With r2SCAN, we obtain for FePd8 in I4/mmm a density of states within about 0.2 eV of the Fermi level of 0.784 states/eV per atom, a spin polarisation near the Fermi level of -44.15 % and a largest spin moment on one atom of 3.487 μB.
With PBEsol, we obtain for CaLi2Sn2Y in P-3m1 a theoretical band gap of 0.00 eV.
With PBEsol, we obtain for Mn2Fe3Ge in P63/mmc a volume of 11.9 Å³ per atom.
With r2SCAN, we obtain for Hf3NbO8 in Cmmm (-2% uniaxial strain along [001]) (remark: doubtful: a missing or small moment may come from starting with too little spin, or none) a density of states within about 0.4 eV of the Fermi level of 0.407 states/eV per atom.
Calculations on Mg6SeTe5 in C2/m with vdW-DF2 yield an elastic Debye temperature of 273.2 K.
Calculations on Ti4S5Te3 in P3m1 with rev-vdW-DF2 yield a density of states within about 0.4 eV of the Fermi level of 0.514 states/eV per atom.
Calculations on PdTa4 in I4/m (at a pressure of 10 GPa) with BEEF-vdW yield a volume of 17.0 Å³ per atom.
With MACE-MPA-0+D3(BJ) (machine-learned potential), we obtain for C10H18Br2N4Se2Sn in P-1 a volume of 12.6 Å³ per atom.